Computed values

H12CuPbN2O6 (space group P-1) by r²SCAN+D3(BJ) → largest spin moment on one atom 0.639 μB
AuNiF4 (gold nickel fluoride) (space group Cmmm) by DFT (r2SCAN) → largest spin moment on one atom 1.690 μB